{"compound": "association complex formed by GeCl3CH3 and Al(CH3)3 in the gas phase before they exchange ligands to yield GeCl2(CH3)2 and Al(CH3)2Cl", "system": "singlet state", "method": "ωB97X-D3(BJ)", "Al-Cl internuclear distance for the bond formed in going from reactants to products [Å]": 2.63, "Al–Cl Mayer BO (bond made in the reaction)": 0.26}
{"compound": "intermediate in the aqueous cleavage of the Si-N bond of Si(CH3)(OH)2-NHSiH3 (a cluster model of SiCN) by two HF", "system": "3 further explicit waters, etchant at 1 mol/L, its parts already together, associative path; at this point: adduct", "method": "B3LYP-D4/C-PCM", "d(Si–N) for the bond to the leaving group [Å]": 2.076, "Si–F bond distance (new bond) [Å]": 1.711, "angle θ between the newly formed bond and the bond to the leaving group (LG) [°]": 174}
{"compound": "amorphous oxide with a metal composition of In:Ga:Zn = 5:1:6", "system": "O atom (bonded to 1 In and 3 Zn at 1.89 to 2.12 Å), defect-free, melt-quenched sample 7", "method": "HSE06 on r2SCAN geometries", "remark": "such values missed their lab check; a learned potential made the glass", "C_Q(¹⁷O) [MHz]": 3.32}
{"compound": "monoclinic Ga2O3", "system": "N on the O site neighboring a vacant Ga site, CN(Ga site) = 4 O at 1.84 Å on average, CN(O site) = 3 Ga at 1.87 Å on average, total moment 2 μ_B in the 0 charge state and 1 μ_B in the -1 charge state", "method": "DD-r2SCAN + one-dimensional multiphonon theory with HSE06 coupling", "remark": "one charge is never the lowest (negative U); such values missed their lab check badly, and real capture can be far faster", "electron capture cross section by direct multiphonon emission at 300 K for the defect in charge state 0 [cm²]": 1.2e-15}
{"compound": "cubic diamond (C)", "system": "O at a substitutional site neighboring O at a substitutional site, charge -1, Cs but nearly C2h symmetry, atom: the defect's O with the shorter distance to its nearest C, with 2 C as neighbours", "method": "PBEsol at r2SCAN's lattice", "Einstein frequency along the stiffest axis (all other atoms fixed) [cm-1]": 913}
{"compound": "a 5-layer stack of MoS2 in AbA CaC AbA CaC AcA stacking", "system": "sites lettered from the bottom, anions in capitals", "method": "optB86b-vdW", "remark": "not checked against measurements; this method probably binds layers somewhat too strongly", "per-interface interlayer cohesive energy [meV/Å²]": 25.25}
{"compound": "aqueous reaction with reactants NH2OH and GeH(GeH3)3 and products GeH(GeH3)2(ONH2) and GeH4", "system": "undissociated solutes at 1 mol L⁻¹ in pure water, no explicit solvent molecules", "method": "LC-ωPBE-D3(BJ)/SMD//B3LYP-D4", "remark": "checked against only a few measurements", "change in Gibbs energy on reaction at 25 °C [kJ mol⁻¹]": 24.4}
{"compound": "β-Si3N4(0001) terminated with 6.0 NH2 and 6.0 NH groups per nm²", "system": "reaction N-H* + Sn(tBu)(NMe2)3 → N-Sn(tBu)(NMe2)2* + HNMe2 (first ligand exchange), cell area 1.50 nm²", "method": "r2SCAN+rVV10", "position of the slab's highest filled level on the vacuum scale following the reaction and release of any volatile product [eV]": -4.22, "slab ε_LUMO referenced to the vacuum level (after the step, any evolved gas removed) [eV]": -0.63, "Δμ⊥ per cell after the step vs. the surface before it (positive outward, any gas product removed) [e Å]": 0.01}
{"compound": "pristine GaN(10-10)", "system": "ordered monolayer of the phosphonic acid C11H25O4P (R-PO(OH)2 → RPO3H* + H*, R = 11-hydroxyundecyl, H* on a surface anion), molecular coverage 4.06 nm⁻², 2 per periodic cell", "method": "rev-vdW-DF2", "remark": "this kind of calculation missed its lab check; such changes were mostly too negative; protons moved, so the layer isn't quite the equation's product", "Φ_coated − Φ_uncoated (step in E_vac at zero band bending) [eV]": 1.40}
{"compound": "InGaZnO4 in a low-density amorphous state at 5.53 g/cm³", "system": "Ga atom (bonded to 4 O; 3.93 Å from the defect) at an O vacancy with one H 2.7 Å away (charge -1; as H on metal; the missing O was bonded to 2 In and 1 Zn; the metals nearest to the vacant site are Zn at 1.7 Å, In at 1.7 Å, In at 2.3 Å, Zn at 3.2 Å and In at 3.3 Å)", "method": "LAK on r2SCAN geometries", "remark": "such values missed their lab check; a learned potential made the glass; metals trap two of the electrons, and in HSE06 such forms are almost never as stable as charge +1", "⁷¹Ga NMR quadrupolar coupling parameter C_Q [MHz]": 15.2}
{"compound": "chlorine-passivated Si0.5Ge0.5(100)-2×1 surface (one Cl on each dimer atom)", "system": "surface Ge atom (bonded to 2 Si and Ge, and to Si of the adsorbate; 1.9 Å below the adsorbate-free surface's top heavy atom) beside reacted Si2H6 (split into ClH3Si (with Cl from the slab, with no bond to the surface) and SiH3 (on Ge)), surface coverage 0.82 nm⁻²", "method": "r2SCAN on r2SCAN+rVV10 geometries", "remark": "one random arrangement of the alloy; other products may be lower", "atoms-in-molecules (AIM) charge on Ge in the ground state [e]": -0.33, "Bader charge of Ge with the core hole (hole charge included) [e]": -0.94}
{"compound": "amorphous oxide with a metal composition of In:Ga:Zn = 2:3:1", "system": "Ga atom (neighbours O at 1.83, 1.91, 1.92 and 1.99 Å; H at 1.76 Å; nearest metal Ga at 2.93 Å; 1.76 Å from the defect) at an O vacancy holding one H (charge -1; as H on metal; the missing O was bonded to 1 In, 2 Ga and 1 Zn; nearest metals Zn at 1.6 Å, Ga at 2.0 Å, Ga at 2.1 Å, In at 2.5 Å and Ga at 2.9 Å)", "method": "r2SCAN", "remark": "not checked against measurements; a learned potential made the glass; it may ionize in a larger cell; metals trap two of the electrons, and in HSE06 such forms are almost never as stable as charge +1; without the cell's charged background, about 0.2 eV higher per unit of positive charge; with the core hole its sign may differ", "initial-state Ga 1s binding energy relative to the average for gallium in the defect-free film [eV]": -0.12, "initial-state gallium 1s core-electron binding energy minus that of the same atom without the defect [eV]": -0.23}
{"compound": "Ga-substitutional Si in freestanding ML GaTe", "method": "dielectric-dependent range-separated hybrid r2SCAN", "remark": "such values missed their lab check", "E(0/+1) - E_VBM [eV]": 1.95, "E_CBM - E(0/+1) [eV]": 0.89, "(+1/0) charge transition level relative to the vacuum level [eV]": -4.14, "E(-1/0) - E_VBM [eV]": 2.33, "E_CBM - E(-1/0) [eV]": 0.50, "(0/-1) charge transition level relative to the vacuum level [eV]": -3.75}
{"compound": "otherwise H-passivated Si(001)-(2×1) surface", "system": "band of the rock of BH2 bonded to two Si (one mode per cell) at the reacting site after the step BH3(g) → BH2* + H* (at neighbouring atoms of two dimers in one row (bare Si and bare Si)), 2.4 nm² surface cell", "method": "rev-vdW-DF2", "remark": "not checked against measurements; the product may have lower forms", "per-cell infrared absorption intensity for light polarized normal to the surface [km/mol]": 0.0}
{"compound": "SiHCl3* → SiHCl2* + Cl* on Si-terminated C54-TiSi2(111) with preadsorbed CH3CH(CH3)O at 4.4 nm⁻²", "system": "supercell area of 1.36 nm²", "method": "harmonic transition-state theory on rev-vdW-DF2", "remark": "this method missed its lab check on clean surfaces' barriers; the surface itself rearranges; the layer rearranges into a higher form than its reference, and a lower one may exist; an adsorbed state may be short-lived; the layer has a lower arrangement that the search missed; counts from the reactant's rearranged layer; the search may have missed a lower arrangement of the layer; the barrier may be too low, as DFT didn't follow the whole path; a lower path may have been missed", "log10(k_rev/s⁻¹) at 300 °C, per site at unit coverages": 6.2}
{"compound": "hydroxylated monoclinic HfO2(001) slab carrying 7.6 bridging OH groups per square nanometer", "system": "band of the bend of OH bonded to two Hf (the 3rd highest in wavenumber of 3 such; 3 modes per cell) at the reacting site before the step O-H* + MoO2Cl2 → O-MoO2Cl* + HCl, 1.1 nm² surface cell", "method": "rev-vdW-DF2", "remark": "not checked against measurements; less sure, as it couples to atoms that were held", "per-cell infrared absorption intensity for light polarized normal to the surface [km/mol]": 49}
{"compound": "gaseous Co(CO)2(NO)(py)⁺", "system": "doublet, cation of: dicarbonyl(nitrosyl)(pyridine)cobalt", "method": "ωB97X-D3(BJ)", "q_Hirshfeld(Co) [e]": 0.19, "lowest net charge of one carbonyl ligand from Hirshfeld population analysis [e]": 0.16, "most positive Hirshfeld charge on a single CO ligand [e]": 0.17, "Hirshfeld partial charge on the nitrosyl group [e]": 0.12, "summed Hirshfeld atomic charges of the pyridine ligand [e]": 0.37, "Hirshfeld spin population ρ_spin(Co)": 1.76}
{"compound": "Mo(110), with half a layer of O in threefold hollows (2×1)", "system": "O atom (in ClMoO2; bonded to Mo, and to Mo of the surface) of the adsorbed product of the step MoO2Cl2 → MoO2Cl* + Cl*, coverage 0.89 per nm²", "method": "r2SCAN+rVV10", "remark": "the product may have lower forms", "internuclear distance of the oxygen-molybdenum bond [Å]": 1.75, "d(O–Mo_surf) [Å]": 2.18, "height relative to the topmost heavy atom of the surface before adsorption [Å]": 1.1}
{"compound": "wurtzite AlN", "space_group": "P63mc", "system": "B on Al's site next to interstitial N, charge +2, Cs symmetry, local vibrational mode: the highest of 5, shared by the defect's N and B", "method": "HSE06 at r2SCAN's lattice", "harmonic wavenumber ν̃ [cm-1]": 1377}
{"compound": "Ru2Al3", "space_group": "#139", "system": "Y diffusion by exchange with a vacancy, Ru-site substitutional–vacancy pair, vacancy also on the Ru site", "method": "RPBE on r2SCAN geometries", "remark": "not checked against measurements", "Eb(solute–vacancy), with Eb > 0 for attraction [eV]": 0.98}
{"compound": "quartz (SiO2)", "space_group": "#154", "system": "Zr on the Si site neighboring Zr on the Si site, charge +1, spin 1/2, about C1 symmetry, nucleus: Zr with 6 O at 1.90 to 2.83 Å, part of the defect, 2.17 Å from the atom with the most spin", "method": "DD-PBE0 on HSE06 geometries", "remark": "the isotropic part is numerically unsure by about 3 MHz; the isotropic part lacks core polarization", "isotropic ⁹¹Zr HFCC [MHz]": 19.0}
{"compound": "conversion of adsorbed Al(CH3)3 and adsorbed NiCl2 into adsorbed Al(CH3)3Cl and adsorbed NiCl on Al-terminated Ni2Al3(10-11)", "method": "harmonic transition-state theory on optB88-vdW//rev-vdW-DF2", "remark": "the same calculation in rev-vdW-DF2 missed its lab check on barriers; further bonds break past the saddle", "common logarithm of the rate constant of the forward reaction in s⁻¹ per site, at 200 °C and unit coverages": 5.2, "common logarithm of the rate constant of the forward reaction in s⁻¹ per site, at 300 °C and unit coverages": 6.4, "common logarithm of the rate constant of the forward reaction in s⁻¹ per site, at 400 °C and unit coverages": 7.2, "log10(k_rev/s⁻¹) at 300 °C, per site at unit coverages": 6.5}
{"compound": "In-Zn-O in the amorphous phase (In:Zn at. ratio 1:5)", "system": "Zn atom (bonded to 4 O at 1.92 to 2.05 Å), defect-free, melt-quenched sample 5", "method": "r2SCAN", "remark": "such values missed their lab check; a learned potential made the glass", "nuclear quadrupole coupling constant C_Q of ⁶⁷Zn [MHz]": 16.9, "asymmetry parameter of the nuclear quadrupole interaction": 0.48}
{"compound": "protonolysis reaction Al(C2H5)Cl2(g) + HCl(g) → AlCl3(g) + C2H6(g)", "method": "PW6B95-D3(BJ)//ωB97X-D3(BJ)", "298 K reaction enthalpy [kJ mol⁻¹]": -148.0}